Task: estimate the PBE+D3(BJ) result for SnCdO2 (space group #99).
Answer: mean electron mass 0.36 m_e

Q: What does r2SCAN+rVV10 give for Ga5AlN6 (space group #146) (-0.8% biaxial strain in the (0001) plane)?
A: The mean electron mass is 0.21 m_e.

Q: What does PBEsol give for a free-standing 2D crystal of TeI (+1.5% biaxial strain in its plane)?
A: The mean electron mass is 0.21 m_e.

Q: What does PBE give for K2TaNbO6 (space group P4/mmm) (+4.5% shear strain between [110] and [001]) (remark: doubtful)?
A: The mean electron mass is 0.39 m_e.

Q: What does PW91 give for monoclinic HfO2 (space group #14)?
A: The mean electron mass is 1.47 m_e.

Task: estimate the PBE result for Sn3GeSi2N8 (space group Pm) (-1.5% uniaxial strain along [010]).
Answer: mean electron mass 0.24 m_e

Task: estimate the PBEsol result for ordered Al0.5Ga1.5O3 (space group #146) (-1.6% biaxial strain in the (10-10) plane).
Answer: mean electron mass 0.28 m_e

Q: What does revPBE give for Pb2TiSnO6 (space group #38)?
A: The mean electron mass is 0.38 m_e.

Q: What does PBEsol give for In5Al2PAs6 (space group Imm2) (-1.5% biaxial strain in the (001) plane, other dimensions held)?
A: The mean electron mass is 0.03 m_e.

Q: What does PBE give for ordered Si0.5Ge2.5N4 (space group #6) (+3% biaxial strain in the (001) plane, other dimensions held)?
A: The mean electron mass is 0.23 m_e.

Task: estimate the AM05 result for Mg4NAsCl2 (space group #119).
Answer: mean electron mass 0.19 m_e

Q: What does LDA give for Sr3ZrTi2O9 (space group #65) (-0.75% biaxial strain in the (001) plane)?
A: The mean electron mass is 0.56 m_e.